DFT results

With DFT (PBE), we obtain for the (100) surface of TiWO4 (space group Imm2, orthorhombic) (6.0 Å thick layer) an EA of 4.03 eV.